DFT results

1. V₃Ni₅ [#55], Nb incorporated on the vanadium sublattice (next to 8 Ni and 4 V), on 1 of 12 sublattice sites: r2SCAN average DOS within approximately ±0.4 eV of the Fermi level 0.979 states/eV per atom
2. Y4Ir4Ga [C2/m], neutral Ga-on-Ir antisite (10-fold site), 27-atom cell: PBEsol average DOS within approximately ±0.4 eV of the Fermi level 0.621 states/eV per atom
3. Nb₃AlC₂N₂ [#156], neutral N vacancy (next to 1 Al and 3 Nb), 32-site supercell: HSE06 average DOS within approximately ±0.4 eV of the Fermi level 0.295 states/eV per atom
4. Hf₂WAl₃ [#166]: r2SCAN average DOS within approximately ±0.4 eV of the Fermi level 0.553 states/eV per atom
5. SrLa₃Ti₄O₁₂ [#25], neutral Sr-on-La antisite (site 3 of 3), 40-site supercell: r2SCAN+SOC average DOS within approximately ±0.4 eV of the Fermi level 0.342 states/eV per atom
6. Hf₂Zr₂Ti₃N₇ [#160], O incorporated on the N sublattice (site 2 of 7), doped with 4.76% oxygen: rev-vdW-DF2 average DOS within approximately ±0.4 eV of the Fermi level 0.382 states/eV per atom
7. La2Sb [P4/nmm], neutral La vacancy (5-fold site), 24-atom cell: HSE12 average DOS within approximately ±0.4 eV of the Fermi level 0.705 states/eV per atom
8. LaYTe₂O₂ [#41]: HSE06 average DOS within approximately ±0.4 eV of the Fermi level 0.130 states/eV per atom
9. CaFe₂Al₃ [#63], neutral Al vacancy (7-fold site), 24-site supercell: PBEsol average DOS within approximately ±0.4 eV of the Fermi level 0.730 states/eV per atom, spin polarization ratio near the Fermi energy -23.81 %, net μ_spin per cell 10.78 Bohr magnetons, maximum local spin moment 1.686 Bohr magnetons
10. Ca₃Cu₂ [#127], Zn incorporated on the Cu sublattice, on 1 of 12 sublattice sites: r2SCAN+SOC average DOS within approximately ±0.4 eV of the Fermi level 0.646 states/eV per atom
11. Fe₁₅Ni [#221], Cr incorporated on the Fe sublattice (site 4 of 4), on 1 of 30 sublattice sites: PBEsol (remark: doubtful) average DOS within approximately ±0.4 eV of the Fermi level 0.971 states/eV per atom, spin polarization ratio near the Fermi energy 7.05 %, net μ_spin per cell 64.49 Bohr magnetons, maximum local spin moment 2.521 Bohr magnetons
12. enargite-type Cu₃SbS₄, Se incorporated on the S sublattice (site 2 of 3), on 1 of 16 sublattice sites: r2SCAN average DOS within approximately ±0.4 eV of the Fermi level 0.222 states/eV per atom
13. AgTeF₆ [#225], neutral F self-interstitial, 32-site supercell: r2SCAN average DOS within approximately ±0.4 eV of the Fermi level 0.385 states/eV per atom
14. Nb₈RhCo₂Sb₄ [#121], neutral Rh-on-Nb antisite, 30-site supercell: PBEsol average DOS within approximately ±0.4 eV of the Fermi level 0.762 states/eV per atom
15. La4BiAs2Te [P2/m], neutral Bi-on-Te antisite, 32-atom cell: r2SCAN average DOS within approximately ±0.4 eV of the Fermi level 0.292 states/eV per atom
16. AgBF₅ [#85], O incorporated on the F sublattice (2-fold site), doped with 10% oxygen: LDA average DOS within approximately ±0.4 eV of the Fermi level 0.252 states/eV per atom
17. SrRhZnIn [R3m], Au substituting for Rh, 1 in 8: HSE06 average DOS within approximately ±0.4 eV of the Fermi level 0.462 states/eV per atom
18. YB6 [Pm-3m]: r2SCAN+SOC average DOS within approximately ±0.4 eV of the Fermi level 0.118 states/eV per atom
19. DyOs2Si2 [I4/mmm]: MS0 average DOS within approximately ±0.4 eV of the Fermi level 1.079 states/eV per atom, spin polarization ratio near the Fermi energy -45.88 %, maximum local spin moment 4.522 Bohr magnetons
20. GaAl₃N₂Sb₂ [#35], Se incorporated on the Sb sublattice, on 1 of 8 sublattice sites: r2SCAN average DOS within approximately ±0.4 eV of the Fermi level 0.203 states/eV per atom
21. Ti₃MoGa₂ [#123], In incorporated on the Ga sublattice, on 1 of 8 sublattice sites: HSEsol average DOS within approximately ±0.4 eV of the Fermi level 0.417 states/eV per atom
22. YPdZnGe2 [I-4m2], neutral Ge-on-Pd antisite, 25-atom cell: r2SCAN-L average DOS within approximately ±0.4 eV of the Fermi level 0.336 states/eV per atom
23. Pt2AgTe3 [P-3m1], neutral Pt interstitial, 36-atom cell: r2SCAN (remark: doubtful: the average over energy may be far from the value at the Fermi level itself, and can even change the other way) average DOS within approximately ±0.4 eV of the Fermi level 0.272 states/eV per atom
24. ZrNbTe₄ [#164], neutral H interstitial, 24-site supercell: HISS average DOS within approximately ±0.4 eV of the Fermi level 0.305 states/eV per atom